DFT results

YbRh2 (Fd-3m) by DFT-r2SCAN => mean Bader charge on ytterbium atoms 1.44 e, mean Bader charge on rhodium atoms -0.72 e
K7NbAs4 (potassium niobium arsenide) (Pmn21, #31) by r²SCAN+rVV10 => mean Bader charge on potassium atoms 0.74 e, mean Bader charge on niobium atoms 1.32 e, mean Bader charge on arsenic atoms -1.62 e
intermetallic Mg8PdZn3 (P2, #3) by DFT-r2SCAN => mean Bader charge on magnesium atoms 1.30 e, mean Bader charge on palladium atoms -3.33 e, mean Bader charge on zinc atoms -2.37 e
C23H28N2O5 (C2, #5) by r²SCAN+rVV10 => mean Bader charge on carbon atoms 0.28 e, mean Bader charge on hydrogen atoms 0.08 e, mean Bader charge on oxygen atoms -1.21 e, mean Bader charge on nitrogen atoms -1.30 e
intermetallic YScAg4 (P4/mmm, #123) by DFT-r2SCAN => mean Bader charge on yttrium atoms 1.65 e, mean Bader charge on scandium atoms 1.59 e, mean Bader charge on silver atoms -0.81 e
ordered W0.25Mo0.75Te1.5Se0.5 (P3m1, #156) by r²SCAN+rVV10 => mean Bader charge on tungsten atoms 0.71 e, mean Bader charge on molybdenum atoms 0.81 e, mean Bader charge on tellurium atoms -0.33 e, mean Bader charge on selenium atoms -0.57 e
Ba2MgF6 (barium magnesium fluoride) (P21/c, #14) by DFT-r2SCAN => mean Bader charge on barium atoms 1.73 e, mean Bader charge on magnesium atoms 1.78 e, mean Bader charge on fluorine atoms -0.87 e
Na4AsO5H (Pnma, #62) by DFT-r2SCAN => mean Bader charge on sodium atoms 0.88 e, mean Bader charge on hydrogen atoms 0.51 e, mean Bader charge on arsenic atoms 2.75 e, mean Bader charge on oxygen atoms -1.36 e
CdEr2S4 spinel by DFT-r2SCAN => mean Bader charge on erbium atoms 1.99 e, mean Bader charge on cadmium atoms 1.02 e, mean Bader charge on sulfur atoms -1.25 e
intermetallic YIr2Al3 (P6/mmm, #191) by DFT-r2SCAN => mean Bader charge on yttrium atoms 1.67 e, mean Bader charge on iridium atoms -3.42 e, mean Bader charge on aluminum atoms 1.72 e
intermetallic Mn5Sn7 (I4mm, #107) by DFT-r2SCAN => mean Bader charge on manganese atoms 0.29 e, mean Bader charge on tin atoms -0.21 e
Mg3Ni2Ge (magnesium nickel germanide) (Fd-3m, #227) by DFT-r2SCAN => mean Bader charge on magnesium atoms 1.45 e, mean Bader charge on nickel atoms -1.82 e, mean Bader charge on germanium atoms -0.73 e